r2SCAN predicts that a Zn atom (bonded to 4 O; 2.83 Å from the defect) at an O vacancy with one H 2.0 Å away (charge -1; as H on metal; the missing O was bonded to 2 Ga and 2 Zn; the metals nearest to the vacant site are Ga at 1.5 Å, Zn at 1.6 Å, Ga at 2.0 Å, Zn at 2.7 Å and Zn at 2.8 Å) in amorphous gallium zinc oxide with an atomic Ga:Zn ratio of 2:1 (remark: such values missed their lab check; a learned potential made the glass; metals trap two of the electrons) has a ⁶⁷Zn quadrupolar coupling constant C_Q of 23.1 MHz and an electric-field-gradient (EFG) asymmetry η of 0.38.
r²SCAN molecular dynamics gives the recoil ejection of Hf from the surface of hydroxylated monoclinic HfO2(001), with 7.6 bridging OH per nm², then modified (OH replaced by F: 5.7 per nm²) (surface-normal outward recoil, E<sub>r</sub> = 21.52 eV, Hf with 4 Hf-O / 2 Hf-F bonds to the surface, 1.16 Å below the topmost atom, lateral cell 1.06 nm², 0 K, one trajectory) (remark: may be off, as the trajectory didn't conserve energy well) an angle of departure from the surface normal as the recoiling HfF<sub>2</sub>O comes clear of 16 deg, a parallel kinetic energy E<sub>∥</sub> of HfF<sub>2</sub>O on clearing the surface of 0.31 eV, a rotation-vibration kinetic energy of the HfF<sub>2</sub>O fragment as it breaks free of the surface of 2.55 eV, a slab kinetic energy as HfF<sub>2</sub>O clears the surface of 2.52 eV and a greatest atomic displacement in the substrate at the instant the recoiling HfF<sub>2</sub>O escapes of 3.97 angstrom.
r2SCAN predicts that a Si vacancy with added 2 H near the interface of nitrided SiO2 on 4H-SiC(11-20) (2.2 Å into the 4H-SiC from interface 1) (remark: one site in one model; the defect moves or rebonds away from this site; includes a wider rearrangement of the stack; not checked against measurements) has a binding energy (positive if bound) relative to 2 separate atoms of interstitial H 6.8 Å into the 4H-SiC (Fermi level at the VBM of 4H-SiC) of 3.73 eV and a binding energy (positive if bound) relative to 2 separate atoms of interstitial H 6.8 Å into the 4H-SiC (Fermi level at mid-gap of 4H-SiC) of 8.10 eV.
PBEsol on r²SCAN geometries predicts that Re<sub>i</sub> diffusion in TiN [#225] (remark: not checked against measurements) has a barrier to long-range 3D migration of 1.35 eV and a transition-state solution energy of Re, highest saddle, vs. elemental bulk Re of 12.43 eV.
LC-ωPBE-D3(BJ)/SMD//B3LYP-D4 predicts that the water-phase oxidation of Si-H in the SiGe model cluster SiH(GeH<sub>3</sub>)<sub>2</sub>-H by H<sub>2</sub>O<sub>2</sub> with HCl (one-step oxidation mechanism, with 3 additional explicit waters, etchant as a preformed complex at 1 M) (remark: this method missed its lab check; the change with temperature is unreliable) has a base-10 logarithm of the per-bond Eyring rate in s⁻¹ at 80 °C and a pre-associated etchant concentration of 1 mol L⁻¹ of -12.5.
DD-PBE0 on HSE06 geometries predicts that a vacancy of Si in ZrSiO4 [I41/amd] (charge 0, spin 1, about C1 symmetry, nucleus: O with 1 O at 1.20 Å, part of the defect and with the most spin) (remark: a lower, rearranged state exists; the state is in doubt) has an isotropic ¹⁷O HFCC of -44.5 MHz, a ¹⁷O anisotropic HFCC A<sub>aniso</sub> (A∥ = A<sub>iso</sub> + 2A_aniso) of 50.3 MHz, a ¹⁷O quadrupole coupling constant of -8.41 MHz and a N↑ − N↓ in the atom's Voronoi cell of 1.058 electrons.
HSE06 gives the (V_O + H) complex near the SiO<sub>2</sub>/Si<sub>0.5</sub>Ge<sub>0.5</sub>(001) interface, Si<sub>0.5</sub>Ge<sub>0.5</sub> relaxed (0.0 Å into the a-SiO<sub>2</sub> from interface 1) (remark: one site in one model; this method missed its lab check) an isotropic Ge-73 hyperfine coupling constant of the atom with the largest spin density, charge state 0 of -118.6 MHz.
DD-r²SCAN + one-dimensional multiphonon theory with HSE06 coupling predicts that the complex formed by a Pt substitutional and a S substitutional (PtSi–SSi) in Si (spin state with total moment 1 μB for defect charge -1 and 0 μB for defect charge -2, metastable form of the defect at charge -1) (remark: it has rearranged away from the named sites; one charge is never the lowest (negative U); other routes probably dominate; such values missed their lab check badly, and real capture can be far faster) has an electron capture cross section by direct multiphonon emission at 300 K for the defect in charge state -1 of 9.5e-24 cm².